orthorhombic zinc titanium nitride ZnTi$_{6}$N$_{4}$ (space group Cmcm), H$_{i}$ defect
functional: DFT-r2SCAN
binding energy of one added H atom: 0.46 eV
volume that one added H atom takes up: 1.4 Å³
change of the cell's net moment with one H atom added: 0.00 μB

LuScSi (space group I4/mmm), (001) surface
functional: DFT-r2SCAN
work function: 2.7 eV

orthorhombic barium lanthanum copper sulfide BaLaCuS$_{3}$(101) surface (space group Pnma)
functional: the study of adsorption in HSE06+D4 (starting from r²SCAN's structures)
adsorption energy of CO by HSE06+D4: -0.65 eV

Sc2Rh3In (space group P-3m1)
functional: DFT-r2SCAN
root-mean-square Fermi velocity: 3.96 10⁵ m/s
plasma frequency along a: 2.17 eV
plasma frequency along b: 2.17 eV
plasma frequency along c: 2.07 eV

tetragonal CaMg$_{8}$Hg$_{15}$Cd$_{8}$S$_{32}$ (space group I$\bar{4}$)
functional: HSEsol
volume: 24 Å³/atom

tetragonal intermetallic MgHg$_{2}$ (space group I4/mmm)
functional: DFT-PBEsol
bulk modulus: 55 GPa

BaRhSn4 (space group Cmcm)
functional: r²SCAN+rVV10
formation energy: -0.6 eV/atom

tetragonal ordered Mg$_{0.2}$Cd$_{0.8}$Te (space group I$\bar{4}$m2)
functional: r²SCAN+rVV10
volume: 34 Å³/atom